Ra2AuInO4 in P4/mmm, +1.5% biaxial strain in the (110) plane, other dimensions held by DFT-r2SCAN => lowest zone-centre optic mode frequency (negative when imaginary) 53.56 cm-1
Se1 Si1 Y2 in I4$_1$/amd by DFT (LDA) => theoretical E$_g$ 0.00 eV
Pt1 V1 in P4/mmm, -2% biaxial strain in the (001) plane by DFT-HSE06 => lowest zone-centre optic mode frequency (negative when imaginary) 180.2 cm-1
La1 O3 Sc1 in C2/c by DFT-r2SCAN => ΔE$_f$ -3.83 eV/atom
ordered Sn$_{0.5}$Ge$_{0.5}$S$_2$ in I$\bar{4}$, +3% biaxial strain in the (100) plane by PET-OMAD-S (machine-learned potential) => mean atomic volume 26.6 Å³/atom
Ag2 As1 Cu1 Se4 in I$\bar{4}$ by r2SCAN+D3(BJ) => mean atomic volume 23.9 Å³/atom
MgLaRhGe2 in I-4m2 by DFT-PBEsol => C33 177.3 GPa, C44 68.52 GPa, free-carrier plasma energy averaged over all directions 3.268 eV, Drude plasma frequency for light polarized in the basal plane 3.274 eV, direction-averaged ρλ 21.72 10⁻¹⁶ Ω m², product of resistivity and electron mean free path in the ab plane 22.56 10⁻¹⁶ Ω m²
Cl6 Po1 Rb2 in I4/m by DFT-PBEsol => bulk modulus 10 GPa
Li2 O4 Rh1 Y1 in P2/m by DFT-PBEsol (remark: doubtful) => hole effective mass m$_h$* harmonically averaged over directions 2.543 mₑ
In1 S6 Sb2 Sc1 in R3m by r2SCAN+rVV10 => lowest zone-centre optic mode frequency (negative when imaginary) 19.71 cm-1
Au4 Mg3 Y1 in P4/mmm by DFT-r2SCAN => mean atomic volume 19.1 Å³/atom
Al2 Hf1 Mg1 in P4/mmm by DFT-HSE06 => C13 55.99 GPa, C33 181.6 GPa, C44 79.58 GPa, Hill-averaged Poisson ratio 0.190, speed of sound (longitudinal, polycrystalline) 5.692 km s⁻¹, v$_t$ (polycrystal) 3.521 km s⁻¹
Ca2Nb2O7 in Cmc21 by DFT-r2SCAN => electron effective mass 1.43 mₑ
Pt2 S1 Se1 Te2 in R3m by DFT-HSE06 (remark: doubtful: it includes the strain energy of another functional's geometry) => ΔE$_f$ -0.02 eV/atom
Si3Ge2Sn in I-4m2, -2.4% uniaxial strain along [001] by r2SCAN+rVV10 => E$_{strain}$ 4.306 meV/atom, tension-positive uniaxial stress -2.389 GPa
Fe1 Ga2 Te4 in P$\bar{4}$2m by HSE12s (remark: not the ground state) => maximum local spin moment 3.625 μ_B
Hg2 Mg1 S5 Zn2 in Imm2 by DFT-HSE06 (remark: without LO-TO splitting) => highest Γ-point phonon frequency 381 cm-1
ordered In$_{1.5}$Al$_{0.5}$O$_3$ in P$\bar{6}$m2, +0.8% uniaxial strain along [11-20] by G0W0+BSE => RI at 589 nm (incl. excitons) 1.989
Ag1 Ca2 In1 Te4 in I$\bar{4}$2m by PET-MAD-S 1.6+D3(BJ) (machine-learned potential) => arithmetic mean of the Voigt and Reuss shear moduli 5.04 GPa, VRH Young's modulus 14.42 GPa, C11 36.46 GPa, C12 33.70 GPa, C13 33.36 GPa, C33 44.40 GPa
Al1 Na1 P2 S3 Se3 in P1 by r2SCAN+D3(BJ)-ATM => electron effective mass 0.45 mₑ
Bi1 Ce1 Pd1 in P6$_3$/mmc, on the lattice of CePdSb by DFT (LDA) => magnetic moment 0.33 Bohr magnetons per atom
YScIn2N4 in R-3m by DFT-PBEsol => hole effective mass m$_h$* harmonically averaged over directions 0.609 mₑ, arithmetic mean of the Voigt and Reuss shear moduli 95.71 GPa, VRH Young's modulus 244.6 GPa, C11 351.1 GPa, C12 114.0 GPa
Au3 Te4 V1 in P$\bar{4}$3m by HISS => theoretical E$_g$ 1.02 eV
Ba1 Ge2 Pd1 Si1 in I4mm by DFT-PBEsol => mean atomic volume 20.4 Å³/atom